Calculations on Hg₂SSe in P4̄m2, #115 with GGA-PBE yield a cell volume per atom of 29.0 Å³/atom. With SevenNet-0 (machine-learned potential), we obtain for ZnBi₂TiO₆ in Amm2, #38 a cell volume per atom of 15.2 Å³/atom.